Calculated properties

[PBE+D3] Na2Ga2GeS6 (Fdd2): calculated least direct gap = 2.69 eV [experimental value: band gap 3.29 eV (orthorhombic)]
[HSEsol] Cs2SO4 (Pnma): calculated least direct gap = 7.09 eV